First-principles data

| Formula | Symmetry | System | Functional | Remark | Mean electron effective mass [m_e] | experimental value |
|---|---|---|---|---|---|---|
| In₂Ga₅P₇ | R3m | +3% [1-100] uniaxial strain | PBEsol | - | 0.19 | - |
| WMoSe₂Te₂ | P3m1 | -1.5% (0001) biaxial strain | r²SCAN+rVV10 | doubtful: the k-points may have missed a band edge, or a crossing of bands | 0.44 | - |
| Mg₃Zn₅O₈ | Imm2 | +0.75% (010) biaxial strain | LDA | - | 0.23 | - |
| clinopyroxene MgGeO3 | C2/c | at 3 GPa | PBE | - | 0.35 | - |
| LaBiAl2O6 | P42/mcm | - | PBEsol | - | 0.45 | - |
| wurtzite-derived zinc silicon nitride | - | uniaxial [100] strain of +1.5%, laterally clamped | optB88-vdW | - | 0.32 | - |
| ScIn₂AlN₄ | C2 | - | r²SCAN+D3(BJ)-ATM | - | 0.23 | - |
| Li₅Cl₄Br | I4/mmm | pressure: 16 GPa | PBE+D3(BJ) | - | 0.41 | - |
| In₄SeS₃ | P1 | +0.75% (001) biaxial strain | r²SCAN+D3(BJ) | - | 0.31 | - |
| titanium orthosilicate | C222₁ | - | PBE | doubtful | 6.71 | - |
| ScGaAlN3 | I4mm | -1% biaxial strain in the (001) plane | revPBE | doubtful | 0.28 | - |
| ScAlN₂ | P4/mmm | under +4.5% shear between [100] and [001] | LDA | - | 0.20 | - |
| Na3LiS4 | P-3m1 | - | PBE | - | 0.60 | - |
| Ba3ZrTi2O9 | Pmm2 | +3.38% shear strain between [100] and [010] | PBE | - | 0.76 | - |
| zinc blende aluminum monophosphide | F-43m | -0.8% (111) biaxial strain | PBE | - | 0.33 | - |
| NaSb₂NbO₆ | P4mm | pressure: 2 GPa | rev-vdW-DF2 | - | 0.55 | - |
| ZnCd₂Se₂Te | P3m1 | - | PBE | - | 0.06 | - |
| thallium lead triiodide | Cmcm | under +3% shear between [001] and [100] | PBEsol | - | 0.35 | - |
| diarsenic tritelluride | C2/m | uniaxial [100] strain of +1.6%, laterally clamped | LDA | doubtful: the gap is so narrow that the bands may be inverted | 0.16 | unstrained As2Te3 (C2/m): electron mass = 0.36 m_e (300 K) |
| cubic lanthanum aluminium oxide | Pm-3m | -1% (111) biaxial strain | PBE+D4 | - | 0.55 | - |
| MgSc₂O₄ | I4/mmm | - | rSCAN | - | 0.83 | - |
| Lu₂InGaO₆ | P-3m1 | - | LDA | - | 0.24 | - |
| CuAlAsCl | R3m | - | r2SCAN | - | 0.24 | - |
| β-Li2SO4 | P21/c | -0.75% uniaxial strain along [010] | r2SCAN | - | 0.63 | - |